Na5BrI4 (1 0 0) [I4/mmm, #139] (9.0 Å thick layer) was studied in LDA (remark: doubtful: it includes the strain energy of another functional's geometry), where its surface formation energy equals 0.30 J m⁻².
Within HSE12s, CdSnGe2O6 [C2/c] is found to have a calculated smallest valence-to-conduction band gap at the same k-point of 2.164 eV.
A neutral Ga interstitial in YPdGa2Al4 [P4/mmm] (32-atom cell, from the pure elements) was studied in MS1 (remark: doubtful: it includes the strain energy of another functional's geometry), where its ΔEf equals 1.78 eV.
Within HSE12, neutral oxygen at an interstitial site (O_{i}) in BaMg2FeH8 [P-3m1, #164] (periodic cell with 36 atoms) is found to have a calculated largest spacing between adjacent energy levels near the Fermi level of 4.382 eV and a calculated HOMO-LUMO gap of 4.382 eV.
Within LDA, Sb substituting for Te (site 3 of 4) in Cd3SeTe2 [Cm] (1 in 12) (remark: doubtful: it includes the strain energy of another functional's geometry) is found to have a substitution energy E_sub of 1.53 eV.
Sulfur incorporated on the bromine sublattice (S_{Br}) in CsO3Br [R3m, #160] (1 out of 9) was studied in GGA-PBEsol, where its total spin moment per cell equals 1 μB and its maximum local spin moment equals 0.137 μB.
Within r²SCAN, HfZrPt2 [P4mm, #99] is found to have a density of states within about 0.4 eV of the Fermi energy of 0.782 states/eV per atom, a Voigt–Reuss–Hill shear modulus of 46.65 GPa, a VRH Young's modulus of 126.2 GPa, an elastic stiffness constant C11 of 189.3 GPa, an elastic stiffness constant C12 of 101.3 GPa and an elastic stiffness constant C13 of 123.9 GPa.
Within HSE06+D3(BJ), InGa5TeSeS4 [Cm, #8] (remark: doubtful: it includes the strain energy of another functional's geometry) is found to have a formation energy referenced to the Cm phases of InGa5TeSe5 and InGa5TeS5 of -2.829 meV/atom.
Cadmium incorporated on the gold sublattice (Cd_{Au}) (5-fold site) in LaAu3In4 [P4/mmm, #123] (1 out of 12) was studied in HSE, where its density of states within about 0.4 eV of the Fermi energy equals 0.356 states/eV per atom.
Within optPBE-vdW, Pt4ZnIn2Ga [Fmm2, #42] is found to have a density of states within about 0.4 eV of the Fermi energy of 0.422 states/eV per atom.
MgLa2Zn [Fm-3m, #225] was studied in HSE, where its calculated VBM–CBM gap equals 0.00 eV.
Within HISS, the (11-20) surface of Ga2Al2NP3 [R3m] (7.3 Å film) is found to have a VBM depth below vacuum of 6.25 eV.
Within HSE03, Heusler TiCu2Al is found to have a density of states within about 0.4 eV of the Fermi energy of 0.345 states/eV per atom.
Within MACE-MPA-0 (machine-learned potential), Ru4CoAl5 [P4/mmm, #123] is found to have a frequency of the lowest Γ-point optical mode (negative values denote imaginary frequencies) of 78.53 cm-1.
Nb substituting for Zr (13-fold site) in Zr3Ni2Si4 [C2/m] (1 in 9) was studied in GGA-PBEsol, where its density of states within about 0.4 eV of the Fermi energy equals 0.404 states/eV per atom.
Zinc incorporated on the aluminum sublattice (Zn_{Al}) in TiTaAl2 [P4/mmm, #123] (1 out of 16) was studied in GGA-PBEsol, where its substitution energy E_sub equals 0.46 eV.